According to LAK on r²SCAN geometries, an O atom (bonded to 1 In and 3 Zn at 1.98 to 2.13 Å) in amorphous In-Ga-Zn oxide (In:Ga:Zn = 2:1:2) (defect-free, quenched sample 2) (remark: such values missed their lab check; a learned potential made the glass; the sign means little, as η is near 1) has a nuclear quadrupole coupling constant C_Q of ¹⁷O of -2.81 MHz. According to harmonic transition-state theory on r²SCAN+rVV10//rev-vdW-DF2, the surface reaction BH3(ads) + Cl(ads) → BH2(ads) + HCl(ads) on Mo(321) (remark: the same calculation in rev-vdW-DF2 missed its lab check on barriers; the barrier may be too low, as DFT didn't follow the whole path) has a log10 of the forward reaction rate per site in s⁻¹ at unit coverages and 200 °C of -18.1, a log10 of the forward reaction rate per site in s⁻¹ at unit coverages and 300 °C of -12.3, a log10 of the forward reaction rate per site in s⁻¹ at unit coverages and 400 °C of -8.2 and a 300 °C reverse rate constant per site at unit coverages, log10(k/s⁻¹) of 6.5.